Calculated properties

At the r²SCAN+rVV10 level, Sc+V co-substituted HfO2 with the tetragonal P42/nmc structure (cation-site fractions: 9.38% Sc, 9.38% V) (fully relaxed Hf26Sc3V3O64 supercell, one special quasi-random structure) (remark: the tetragonal cell is distorted, and is tetragonal only on average) shows a mean net Bader charge of Sc of 2.14 e, a mean net Bader charge of Hf of 2.74 e, a mean net Bader charge of V of 2.33 e and a mean net Bader charge of O of -1.32 e.
According to PBEsol, an interstitial O atom at the Al3Sc(111) / N-terminated wz-AlN(000-1) coincidence heterointerface (1.16 nm² of interface per solute atom, surface cell ratio 4:13, relative rotation 13.9°, residual AlN strain 3.2% / 3.2%) (remark: not checked against measurements; an idealized interface, with no sites tried inside the AlN) has a lowest segregation energy relative to an interstitial site in bulk Al3Sc (negative = favored) of -1.72 eV.
At the PBEsol ΔSCF on HSE06 geometries level, an O atom (bonded to 4 Hf at 2.17 to 2.24 Å; 3.1 Å from the defect's centre; 2.6 Å into the monoclinic HfO2 from the interface) at an O vacancy (charge -1; spin moment 1 μB; 0.8 Å into the monoclinic HfO2 from the interface) in a stack of amorphous SiO2 with a monoclinic HfO2(001) overlayer (remark: atoms' shifts narrowly missed their lab check; one small model of the interface) shows an initial-state contribution to the O 1s core-level shift relative to the average line inside defect-free monoclinic HfO2 of -0.24 eV and a total minus initial-state O 1s binding-energy shift, both referenced to the average inside monoclinic HfO2 without the defect of 0.00 eV.
According to r²SCAN molecular dynamics, one impact of a neutral 25 eV Ar atom on clean MgO(100) surface (incident along the normal, aimed at a point 0.1 Å from the highest Mg atom, on a line that passes 0.10 Å from Mg at the top and 0.09 Å from O 2.1 Å below the top, slab at 0 K, depths below the host's highest atom, negative above it) (remark: the total energy wasn't well conserved; one trajectory, not a mean) has a slab kinetic energy at 187.1 fs of 8.15 eV.
According to r²SCAN molecular dynamics, the O primary knock-on atom (PKA) in hafnium oxide HfO2 (monoclinic baddeleyite, a < b < c, β = 99°, PKA coordinated by 3 Hf, 192-atom supercell at 0 K, recoil direction about 3° from [100] and 34° from the direction to a bonded neighbor, impact parameter 1.1 Å to the O atom 2.8 Å ahead, single trajectory at a PKA energy of 27.1 eV) has a ΔE_pot at 27.69 fs (relative to the pristine crystal) of 16.18 eV, a ΔE_pot at 42.15 fs (relative to the pristine crystal) of 17.33 eV, a ΔE_pot at 62.41 fs (relative to the pristine crystal) of 16.37 eV, a ΔE_pot at 93.14 fs (relative to the pristine crystal) of 17.49 eV, a ΔE_pot at 138.98 fs (relative to the pristine crystal) of 15.27 eV and a ΔE_pot at 208.72 fs (relative to the pristine crystal) of 14.53 eV.
At the LAK on r²SCAN geometries level, an In atom (neighbours O at 2.12, 2.18, 2.29, 2.31 and 2.63 Å; H at 1.72 Å; nearest metal In at 3.38 Å; 1.72 Å from the defect) at interstitial H (charge -1; as H on metal; nearest metals In at 1.7 Å, In at 3.1 Å, In at 3.1 Å, In at 3.2 Å and In at 3.5 Å) in amorphous In2O3 (remark: such values missed their lab check, which had only other elements; a learned potential made the glass; usually not the lowest form at this charge; includes a lasting rearrangement of the glass) shows a ¹¹⁵In C_Q of -473 MHz and an asymmetry parameter of the nuclear quadrupole interaction of 0.48.
According to PBEsol, the band of the antisymmetric C-H stretch of CH3 bonded to N (the lower in wavenumber of 2 such; 3 modes per cell) at the reacting site after the step Zn-O-H* + Hf(NMe2)4 → Zn-O-Hf(NMe2)3* + HNMe2 (earlier: ZnMe2 binds at O-H and loses Me as CH4, then H2O replaces the grafted group's Me with OH, releasing CH4) on α-cristobalite SiO2(101) slab bearing 4.9 single silanols (≡Si-OH) per square nanometer of surface (1.6 nm² surface cell) (remark: such values missed their lab check in r2SCAN+rVV10; the product may have lower forms) has an intensity-weighted mean harmonic frequency of 2904 cm-1.
According to ωB97M-V/SMD//B3LYP-D4, the wet-etch step in which HCl in water breaks the Al-N bond of the AlN cluster model Al(OH)F(H2O)-NHAl(OH)2(H2O) (3 additional explicit water molecules, 1 M preassociated etchant, incoming ligand binds to the metal first) (remark: this method missed its lab check; the metal has fewer neighbors than in many solids, so may react far more easily than its film; the metal may hold too few waters; ωB97M-V's barriers on metals are below measured ones; forms with a further bridge, which can be much lower, were left out) has an activation free energy at 25 °C (largest rise from the reactants or any earlier minimum) of 87.6 kJ mol⁻¹ and a log10 of the reaction rate per bond in 1/s from the Eyring equation at 25 °C with the preassociated etchant complex at 1 M of -2.6.
According to r²SCAN on r²SCAN+rVV10 geometries, one Ar atom in silicon-rich hydrogenated amorphous silicon nitride (SiN:H) with 13% H (modelled as Si52N56H16) (remark: not checked against measurements; the glass is a bond-switching model) has a gas permeation barrier, taken as the maximum insertion energy along the easiest path through the glass with respect to the free gas (median of 5 supercells) of 5.67 eV and a 5-cell median of the bottleneck energy on the easiest diffusion path through the glass, relative to the most stable site of 5.11 eV.
According to r²SCAN+rVV10, AlN (wurtzite), Be content 12.5% and Hf content 12.5% of cation sites (fully relaxed, one Al36Be6Hf6N48 SQS, lowest unconstrained polarization switching pathway found for 48 f.u.) (remark: not checked against measurements) has a ΔE_sw (switching barrier) of 60.5 meV per formula unit.
At the HSE06 level, the As_{N}–N_{i} center in wurtzite GaN (space group P63mc) (μ_tot(q = +1) = 0 μB, μ_tot(q = 0) = 1 μB, q = +1 in a metastable atomic configuration) (remark: the pair isn't bound at some charges; such values missed their lab check) shows a full width at half maximum of the emission band at 0 K for electron capture at charge +1 of 0.40 eV and a 0 K emission peak width (FWHM) for capture of a VBM hole by the 0 charge state of 0.38 eV.
According to r²SCAN on r²SCAN+rVV10 geometries, a surface Al atom (bonded to 3 O, and to N of the adsorbate; 0.3 Å above the adsorbate-free surface's top heavy atom) beside intact adsorbed HNEt2 on bare α-Al2O3(0001) (coverage 0.73 per nm²) has a Bader atomic charge q(Al) in the electronic ground state of 2.46 e and an Al Bader charge (core-hole state, incl. hole charge) of 2.94 e.
At the r²SCAN ΔSCF on r²SCAN+rVV10 geometries level, a Si atom (in C3H9Si; bonded to 3 C, and to F of the surface) of reacted SiMe3Cl (split into C3H9Si (on F) and Cl (on Al)) on AlN (0001) face with adsorbed fluorine (F/top-layer Al atomic ratio = 0.75) (1.00 nm⁻² coverage) (remark: its lab check passed, but had no case like this; the slab has an unscreened polarization field; the slab's own field lowers the top's lines by roughly 0.55 eV against the substrate's; other products may be lower) shows a Si 2p3/2 core ionization energy (relative to the vacuum level of the surface with no adsorbate, calibrated using one experimental peak) of 107.15 eV.
According to HSE06 at r²SCAN's lattice, Si on La's site next to Sr on La's site in hexagonal La2O3 (space group P-3m1) (charge 0, C1 but nearly Cs symmetry, local vibrational mode: the 3rd highest of 4, mainly a stretch of O-Si) (remark: its lab check passed, but had no case like this) has a harmonic wavenumber ν̃ of 819 cm-1.
At the HSE06-D3(BJ)//r²SCAN+rVV10 with a ωB97M-V cluster correction level, the etch step (*N)2(*NH)Si(OH) + HF(g) + NH3(g) → (*N)2(*NH)SiF + H2O(g) + NH3(g) (HF replacing OH, with NH3 as the proton's relay) on β-Si3N4(0001) with 6.0 × 10¹⁴ OH/cm² and 6.0 × 10¹⁴ NH/cm² (cell area 1.50 nm²) (remark: r2SCAN+rVV10 missed its lab check on barriers; a higher saddle may lie on the way; a lower path may exist; the saddle covers only a later part of the step; the saddle covers only part of the step; the surface is metastable, as it has a lower form) shows an energy barrier for the back reaction from the adsorbed product complex of 1.40 eV.
At the r2SCAN level, Cr-doped Σ13 (31-40)[0001] symmetric tilt grain boundary in hcp Ru (solute on the Ru site 0.7 Å away from the interface plane, boundary area of 0.83 nm² per solute atom) (remark: this method missed its lab check) shows an impurity segregation energy with respect to the substitutional position in bulk Ru (negative = attractive) of -0.25 eV.
According to binary-encounter-Bethe (BEB) theory on G0W0 levels//ωB97X-D3(BJ), gaseous VOF (name: fluorooxovanadium) (remark: not checked against measurements) has a maximum total electron-impact ionization cross section of 6.86 Å² and a peak position of the electron-impact ionization cross section of 100 eV.
According to DD-RSH-CAM, the point defect P_{La} in rhombohedral LaAlO3 (remark: r2SCAN misplaces the host's 4f levels; the host's gap may be too wide) has a transition level ε(2+/0) measured from the VBM of 3.22 eV and a transition level ε(2+/0) measured down from the CBM of 3.20 eV.
At the RPBE on r²SCAN geometries level, Rh on Zr's site in amorphous Zr41Si11N48 (mean over sites) (remark: not checked against measurements; a learned potential made the glass; some hops don't start from their lowest state; only 2 sites gave a value; sites were chosen for an easy hop of the host's atom) shows a vacancy binding energy, E_b, with a neighbouring Zr vacancy (positive if attractive) of -0.97 eV and a ΔE_a vs Zr self-diffusion, vacancy hop (barrier difference − binding) of 0.01 eV.
According to r²SCAN+rVV10, the band of the rock of SiH3 bonded to Si (2 modes per cell) at the reacting site before the step SiH3* → SiH* + H2(g) (at two bonded surface atoms (Si-SiH3 and Si-H)) on otherwise hydrogen-terminated Si(110) surface (1.3 nm² surface cell) (remark: not checked against measurements) has a per-cell infrared absorption intensity for light polarized normal to the surface of 1.7 km/mol.
According to rev-vdW-DF2//r²SCAN+rVV10, the etch step (*Ge)(*GeH)2Ge(NH2) + HF(g) → (*Ge)(*GeH)GeF(NH2) + *GeH2 (HF breaking the Ge-Ge chain bond) on H-Ge(110) surface with each top Ge atom singly terminated (cell area 1.36 nm²) (remark: r2SCAN+rVV10 missed its lab check on barriers) has an activation energy E_a with respect to the adsorbed reactant state of 2.20 eV, a ΔE_TS vs. isolated reactants of 1.59 eV and a reverse barrier of 0.79 eV.
At the PBEsol level, randomly distributed Zn_Si substitutional defects in nickel silicide NiSi (space group Pnma) (defect-to-lattice-site ratio 3.1:100, corresponding to 6% of the silicon positions) shows a volumetric mass density of 6.24 g cm⁻³ and a volume change relative to the perfect crystal with the same number of lattice sites (uncertainty at least 0.5 percentage points) of 0.2 %.
At the transition-state theory on HSE06-D3(BJ)//r²SCAN+rVV10 level, the reaction GeCl3* + H* → GeCl2* + HCl(g) (elimination from an adsorbed fragment; the group's Cl leaves with the other site's H) at neighbouring atoms of two dimers in one row (Ge-GeCl3 and Ge-H) on otherwise H-passivated Si(001)-(2 × 1) surface (cell area 2.36 nm²) (remark: not checked against measurements; the products lie above the transition state) shows a log₁₀ k at 400 °C (barrier crossing, k in s⁻¹) of -2.3, a log₁₀ k at 600 °C (barrier crossing, k in s⁻¹) of 1.5, a log₁₀ k at 800 °C (barrier crossing, k in s⁻¹) of 3.9 and a log₁₀ k at 1000 °C (barrier crossing, k in s⁻¹) of 5.6.
At the ωB97M-V//ωB97X-D3(BJ) level, the protolytic cleavage of a ligand from TaBr5 by (CH3)3CNH2 yielding Ta((CH3)3CNH)Br4 and HBr in the gas phase shows an Eckart κ(T) for the highest transition state at T = 100 °C of 1.1, an Eckart κ(T) for the highest transition state at T = 200 °C of 1.1, an Eckart κ(T) for the highest transition state at T = 300 °C of 1 and an Eckart κ(T) for the highest transition state at T = 400 °C of 1.